Task: estimate the r2SCAN meta-GGA result for monoclinic MnCr3Co4Ge4 (C2/m, No. 12).
Answer: mean distance from Mn to its 14 nearest neighbours 2.691 Å and mean distance from Cr to its 14 nearest neighbours 2.689 Å